First-principles data

Within GGA-PBEsol, Ga₂In₅Sb₇ (F222, no. 22) is found to have a density of states within about 0.4 eV of the Fermi level of 0.423 states/eV per atom.